Calculated properties

Q: What does PBEsol give for ScYAs(101) surface (space group P4/nmm, #129) (7.2 Å thick film)?
A: The mean density of states in a window of roughly ±0.2 eV centred on E_F is 1.274 states/eV per atom.

Q: What does BEEF-vdW give for a (010) slab of PbO2 (approx. thickness 15 Å, Se instead of the outermost O)?
A: The mean density of states in a window of roughly ±0.2 eV centred on E_F is 0.137 states/eV per atom.

Q: What does HSE06 give for Ga2Ni5Sb(100) surface (space group I4/mmm, #139) (9.3 Å thick film) (remark: doubtful: the average over energy may be far from the value at the Fermi level itself, and can even change the other way)?
A: The mean density of states in a window of roughly ±0.2 eV centred on E_F is 0.351 states/eV per atom.

Task: estimate the r2SCAN result for Cu2CeSi2 (space group I4/mmm, #139) (remark: doubtful).
Answer: mean density of states in a window of roughly ±0.2 eV centred on E_F 1.046 states/eV per atom

Q: What does WC give for Al2VTi (space group P4/mmm, #123)?
A: The mean density of states in a window of roughly ±0.2 eV centred on E_F is 0.740 states/eV per atom and the Fermi-surface average of v_F is 3.171 10⁵ m/s.

Q: What does LDA give for VZr2N3(010) surface (space group Immm, #71) (8.9 Å thick film)?
A: The mean density of states in a window of roughly ±0.2 eV centred on E_F is 0.537 states/eV per atom and the largest local magnetic moment (spin contribution) is 0.002 Bohr magnetons.

Q: What does PBEsol give for RhMg2Ca(010) surface (space group Pnma, #62) (7.8 Å thick film)?
A: The mean density of states in a window of roughly ±0.2 eV centred on E_F is 0.496 states/eV per atom.

Task: estimate the HSE06 result for Au4NiY5(101) surface (space group P4/mmm, #123) (13.8 Å thick film).
Answer: mean density of states in a window of roughly ±0.2 eV centred on E_F 0.547 states/eV per atom

Q: What does PBEsol give for Al3CoSc2(10-10) surface (space group P6_3/mmc, #194) (13.6 Å thick film)?
A: The mean density of states in a window of roughly ±0.2 eV centred on E_F is 0.715 states/eV per atom.

Q: What does r2SCAN+D3(BJ)+SOC give for the (11-20) surface of LaScSe2 (space group R-3m) (11.9 Å film)?
A: The mean density of states in a window of roughly ±0.2 eV centred on E_F is 0.528 states/eV per atom.

Task: estimate the HISS result for Ni6MgGe6(10-11) surface (space group P6/mmm, #191) (7.6 Å thick film).
Answer: mean density of states in a window of roughly ±0.2 eV centred on E_F 0.217 states/eV per atom

Task: estimate the PBEsol result for AlIr2W(110) surface (space group P4/mmm, #123) (6.0 Å thick film).
Answer: mean density of states in a window of roughly ±0.2 eV centred on E_F 0.764 states/eV per atom

Q: What does r2SCAN give for Mo2V3Nb2(10-11) surface (space group R-3m, #166) (3.7 Å thick film)?
A: The mean density of states in a window of roughly ±0.2 eV centred on E_F is 1.188 states/eV per atom.

Q: What does HSEsol give for AlNbHf2(010) surface (space group Cmcm, #63) (14.8 Å thick film)?
A: The mean density of states in a window of roughly ±0.2 eV centred on E_F is 0.856 states/eV per atom.

Task: estimate the MS0 result for the (0001) surface of Ca4Ga2Al (space group R-3m) (16.7 Å film).
Answer: mean density of states in a window of roughly ±0.2 eV centred on E_F 0.525 states/eV per atom

Task: estimate the HSE06 result for TiTe(010) surface (space group Pnma, #62) (11.0 Å thick film).
Answer: mean density of states in a window of roughly ±0.2 eV centred on E_F 0.375 states/eV per atom

Q: What does PBEsol give for a (10-10) slab of ZnPtSr (ca. 12 Å thick, in the ordered crystal's own setting, outermost Sr sites occupied by Ba)?
A: The mean density of states in a window of roughly ±0.2 eV centred on E_F is 0.263 states/eV per atom.

Task: estimate the LDA (VWN) result for the (010) surface of InSn5 (space group Cmmm) (21.6 Å film) (remark: doubtful).
Answer: mean density of states in a window of roughly ±0.2 eV centred on E_F 0.599 states/eV per atom

Task: estimate the rev-vdW-DF2 result for Nb6CN2(10-10) surface (space group P-31m, #162) (13.8 Å thick film).
Answer: mean density of states in a window of roughly ±0.2 eV centred on E_F 0.609 states/eV per atom

Q: What does SOGGA give for AlYSi (space group I4_1md, #109)?
A: The mean density of states in a window of roughly ±0.2 eV centred on E_F is 0.129 states/eV per atom.

Task: estimate the HSE06 result for Ni3PdFe(001) surface (space group P-1, #2) (10.7 Å thick film).
Answer: mean density of states in a window of roughly ±0.2 eV centred on E_F 0.230 states/eV per atom, spin polarization P close to the Fermi level -11.23 % and largest local magnetic moment (spin contribution) 3.520 Bohr magnetons

Task: estimate the r2SCAN+SOC result for CuPdZrMg (space group F-43m, #216).
Answer: mean density of states in a window of roughly ±0.2 eV centred on E_F 0.747 states/eV per atom and Fermi-surface average of v_F 4.181 10⁵ m/s

Q: What does HSE06 give for the (001) surface of MoPd12 (space group Im-3) (7.3 Å film)?
A: The mean density of states in a window of roughly ±0.2 eV centred on E_F is 0.499 states/eV per atom.

Task: estimate the r2SCAN result for In2AgAu6(100) surface (space group P4_2/mnm, #136) (4.4 Å thick film) (remark: doubtful).
Answer: mean density of states in a window of roughly ±0.2 eV centred on E_F 0.214 states/eV per atom

Task: estimate the HSE06 result for the (0001) surface of MoIr3 (space group P63/mmc) (4.4 Å film).
Answer: mean density of states in a window of roughly ±0.2 eV centred on E_F 0.717 states/eV per atom

Q: What does WC give for a (001) slab of Co3Fe4 (thickness ≈ 10 Å, indexed as {100} in the underlying cubic cell, Cr substituted for the outermost Fe)?
A: The mean density of states in a window of roughly ±0.2 eV centred on E_F is 1.121 states/eV per atom, the spin polarization P close to the Fermi level is 36.54 % and the largest local magnetic moment (spin contribution) is 2.761 Bohr magnetons.

Task: estimate the r2SCAN+D3(BJ) result for InScO(10-11) surface (space group R-3m, #166) (11.8 Å thick film) (remark: doubtful).
Answer: mean density of states in a window of roughly ±0.2 eV centred on E_F 0.250 states/eV per atom

Task: estimate the MS-B86bl result for Mo3Nb2Ti (space group Cmm2, #35).
Answer: mean density of states in a window of roughly ±0.2 eV centred on E_F 0.993 states/eV per atom

Task: estimate the r2SCAN result for PdLaMgSi2(100) surface (space group I-4m2, #119) (12.5 Å thick film) (remark: doubtful).
Answer: mean density of states in a window of roughly ±0.2 eV centred on E_F 0.325 states/eV per atom

Q: What does r2SCAN give for IrMn2N(11-20) surface (space group P-6m2, #187) (11.9 Å thick film) (remark: doubtful: the cells may be in different spin or electronic states, so their differences needn't come from the stated change)?
A: The mean density of states in a window of roughly ±0.2 eV centred on E_F is 0.539 states/eV per atom and the spin polarization P close to the Fermi level is 33.19 %.

Q: What does r2SCAN+rVV10+SOC give for CuNiZr2(001) surface (space group P2_1/m, #11) (5.9 Å thick film)?
A: The mean density of states in a window of roughly ±0.2 eV centred on E_F is 1.009 states/eV per atom.

Task: estimate the HSE06 result for Ag5Pt(10-10) surface (space group P-62m, #189) (12.8 Å thick film).
Answer: mean density of states in a window of roughly ±0.2 eV centred on E_F 0.231 states/eV per atom